Calculated properties

Crystal & Case & Functional & Remark & Initial-state O 1s binding-energy shift (relative to its element's mean in the defect-free film) [eV] & Initial-state O 1s binding-energy shift (relative to the same atom without the defect) [eV] \\
\hline
amorphous InGaZnO₄ cooled from the melt at 3 K/ps & O atom (bonded to 1 Ga and 2 Zn; 3.02 Å from the defect) at an O vacancy holding one H (charge +1; as H on metal; the missing O was bonded to 3 Ga; nearest metals Ga at 1.6 Å, Ga at 2.1 Å, Ga at 2.7 Å, Ga at 2.8 Å and In at 3.3 Å) & r2SCAN & not checked against measurements; a learned potential made the glass; includes a lasting rearrangement of the glass; without the cell's charged background, about 0.2 eV higher per unit of positive charge; with the core hole its sign may differ & -0.17 & 0.10 \\